DFT results

Q: What does DFT (r2SCAN) give for an O atom (bonded to 2 Ga and 1 Zn; 3.05 Å from the defect) at an O vacancy (charge 0; the missing O was bonded to 2 Ga and 3 Zn; nearest metals Zn at 1.7 Å, Ga at 1.7 Å, Ga at 2.3 Å, Zn at 2.4 Å and Zn at 2.5 Å) in low-density a-InGaZnO4 model with ρ = 5.53 g·cm⁻³ (remark: such values missed their lab check; a learned potential made the glass)?
A: The quadrupole coupling C_Q of ¹⁷O is 4.66 MHz and the field-gradient asymmetry η is 0.36.

Task: estimate the transition-state theory on optB88-vdW//r2SCAN+rVV10 result for the reaction [C5H7O2]* + HfI4 → I* + [C5H7O2]HfI3 at a full inhibitor layer of acetylacetone (enol) (bound by Hacac + NH2* → C5H7O2* + NH3; 3.4 per nm²), less one molecule per cell, on a-Si3N4 with 4.3 NH2/nm² and 4.3 NH/nm² (1.16 nm² slab cell, gas phase at 10 Pa) (remark: not checked against measurements; its edge-sharing tetrahedra may be unusually reactive; one patch of a glass that a learned potential made; the slab has a lower form; with estimated vibrations).
Answer: log10 of the net rate per site in s⁻¹, ignoring competing reactions (150 °C) -11.2, log10 of the net rate per site in s⁻¹, ignoring competing reactions (250 °C) -6.6 and log10 of the net rate per site in s⁻¹, ignoring competing reactions (350 °C) -4.6

Task: estimate the CCSD(T)//ωB97X-D3(BJ) result for electron-impact dissociative attachment of SiHFBr gas forming SiHBr and F⁻ (remark: not checked against measurements).
Answer: thermochemical threshold energy at 0 K 1.71 eV

Task: estimate the optB88-vdW//rev-vdW-DF2 result for the reaction CH2CHCH2O* → CH2CHCH2* + O* on Co(0001) (remark: not checked against measurements).
Answer: reaction energy (each species adsorbed separately) -0.74 eV

Q: What does ωB97M-V//ωB97X-D3(BJ) give for gaseous Ru(OMe) (name: methoxoruthenium) (remark: not checked against measurements; unsure, as CCSD(T) disagrees; not a one-electron transition, so may not be a spectrum's first strong band)?
A: The vertical electron affinity is 0.64 eV.

Q: What does DFT-PBEsol give for Mn at the Σ13 (431)[-111] symmetric tilt grain boundary in fcc Cu (one solute per 0.98 nm² of boundary area) (remark: the same calculation in r2SCAN missed its lab check)?
A: The segregation energy from a substitutional site in bulk Cu (negative if bound) (most stable site) is -0.28 eV.

Q: What does ωB97M-V//ωB97X-D3(BJ) give for the gas-phase dissociation V(OH)4⁻ → V(OH)3 + OH⁻ (remark: not checked against measurements)?
A: The dissociation energy at 0 K is 3.57 eV.

Task: estimate the harmonic transition-state theory on RPBE//rev-vdW-DF2 result for the elementary step Al(iPr-MeAMD)(C2H5)2* → Al(C2H5)2* + iPr-MeAMD* over NiAl(110) with mixed Al/Ni termination (iPr-amd: N,N'-diisopropylacetamidinate) (remark: a much lower path may exist; DFT didn't follow the whole path).
Answer: log10 of the backward rate constant in s⁻¹ (300 °C, per site at unit coverages) -6.3 and log10 of the reaction probability per collision from the gas (300 °C) -32.9

Q: What does scalar-relativistic MP2 give for an isolated pair of neutral C and Pd atoms (lowest electronic state found, classical scattering by the repulsive part of the potential, by centre-of-mass energy) (remark: not checked against measurements)?
A: The momentum-transfer cross section (at 100 eV) is 2.33 Å², the momentum-transfer cross section (at 300 eV) is 1.44 Å², the momentum-transfer cross section (at 1000 eV) is 0.707 Å² and the momentum-transfer cross section (at 3000 eV) is 0.310 Å².

Q: What does r2SCAN-D4/SMD//B3LYP-D4 give for the aqueous cleavage of the Ge-Si bond of Ge(OH)3-SiH3 (a cluster model of SiGe) by HF2⁻ (3 further explicit waters, etchant at 1 mol/L, associative path) (remark: this method missed its lab check; ωB97M-V's barriers for Ge and SiGe are far above those from measured etch rates)?
A: The Gibbs energy barrier at 25 °C (largest rise from the reactants or any minimum reached first) is 137.4 kJ/mol and the log10 of the Eyring rate per bond in s⁻¹ (25 °C, 1 mol/L of etchant) is -11.3.

Q: What does r2SCAN+rVV10//rev-vdW-DF2 give for the reaction Si2H6* → 2 SiH3* on Ni-terminated δ-Ni2Si(100) (axes b < a < c) (remark: the same calculation in rev-vdW-DF2 missed its lab check; an earlier saddle may be higher; it probably has a faster way to split)?
A: The activation barrier from the adsorbed reactant is 0.95 eV and the energy of the transition state relative to the gas-phase reactant is -2.49 eV.

Q: What does scalar-relativistic Hartree-Fock give for an isolated system of two neutral bromine atoms (zero of energy at infinitely separated atoms, lowest electronic state obtained) (remark: not checked against measurements)?
A: The interaction energy (2.2 Å apart) is -0.604 eV.

Task: estimate the ωB97M-V//PBE0-D3(BJ) result for the gas-phase reaction NbMe5 + H2O → NbMe4(OH) + CH4 (remark: not checked against measurements).
Answer: reaction enthalpy at 298 K -161.5 kJ/mol, Gibbs energy of reaction at 298 K and 1 bar -161 kJ/mol, Gibbs energy of reaction at 500 K and 1 bar -159 kJ/mol and Gibbs energy of reaction at 700 K and 1 bar -158 kJ/mol

Task: estimate the HSE06 on r2SCAN+rVV10 geometries result for perovskite (SrHfO3)_8 containing 1 Hf-site Ta and 1 O-site N (relaxed to zero stress, lowest-energy configuration sampled, SG P1) (remark: not checked against measurements).
Answer: theoretical band gap 4.61 eV

Q: What does DFT (LDA) give for polar orthorhombic (Pca21) Hf0.5Zr0.5O2 (film orientation (001), -1% biaxial strain, single quasi-random Hf16Zr16O64 supercell, lowest unconstrained path located for switching 32 formula units) (remark: not checked against measurements)?
A: The switching barrier is 33.4 meV per formula unit.

Q: What does transition-state theory on optB88-vdW//r2SCAN+rVV10 give for bis(ethylcyclopentadienyl)ruthenium adsorbed on a full inhibitor layer of HCOOH (bound by HCOOH → CHO2* + ½ H2; 5.6 per nm²), less one molecule per cell, on clean (100)-oriented TiN surface (1.78 nm² slab cell, gas phase at 10 Pa) (remark: not checked against measurements; with estimated vibrations)?
A: The log10 of the equilibrium fractional coverage by the intact molecule, ignoring reactions (250 °C) is -4.7.